Calculated properties

r2SCAN+rVV10 run on SiH4 adsorbed on F-terminated Si(111), with one F on each top Si atom, adsorbed as the whole molecule, 0.87 per square nanometre (remark: an idealized termination) finished: shortest nonbonded distance from adsorbate Si to surface F = 3.25 Å, largest change in Si-H bond length on adsorption = 0.000 Å